Calculated properties

- AmCs2F6Na (Fm-3m, no. 225): DFT (r2SCAN) other spins edge below the valence band top 4.03 eV, other spins edge above the conduction band bottom 2.58 eV